Simulation summary

According to HSE06+SOC, the InAlAs (In fraction 0.0625)/In0.125Ga0.875As0.125Sb0.875 heterojunction, (001) orientation, at the in-plane lattice constant of InP has a conduction band discontinuity ΔE_c (positive if higher in In0.125Ga0.875As0.125Sb0.875) of 0.0742 eV, a valence band discontinuity ΔE_v (positive if higher in In0.0625Al0.9375As) of -1.22 eV, a theoretical bandgap of In0.0625Al0.9375As of 1.66 eV and a theoretical bandgap of In0.125Ga0.875As0.125Sb0.875 of 0.517 eV.

According to a dielectric-dependent hybrid+SOC, BaTiO3/KTaO3 on Y0.5Bi0.5ScO3(001) (remark: this method failed a lab check: barrier for electrons) has a conduction band discontinuity ΔE_c (positive if higher in KTaO3) of 0.157 eV.

According to HSE06+SOC, the ZnCdSe (Zn fraction 0.4375)/Hg0.1875Cd0.6875Mg0.125S0.875Se0.125 heterojunction, (001) orientation, at the in-plane lattice constant of InP has a conduction band discontinuity ΔE_c (positive if higher in Hg0.1875Cd0.6875Mg0.125S0.875Se0.125) of -0.267 eV, a valence band discontinuity ΔE_v (positive if higher in Zn0.4375Cd0.5625Se) of 0.407 eV, a theoretical bandgap of Zn0.4375Cd0.5625Se of 1.68 eV and a theoretical bandgap of Hg0.1875Cd0.6875Mg0.125S0.875Se0.125 of 1.82 eV.

According to HSE06+SOC, the MgTe/CdMgTe (Cd fraction 0.25) heterojunction, (001) orientation, at the in-plane lattice constant of CdTe has a conduction band discontinuity ΔE_c (positive if higher in Cd0.25Mg0.75Te) of -0.328 eV, a valence band discontinuity ΔE_v (positive if higher in MgTe) of -0.178 eV, a theoretical bandgap of MgTe of 2.93 eV and a theoretical bandgap of Cd0.25Mg0.75Te of 2.43 eV.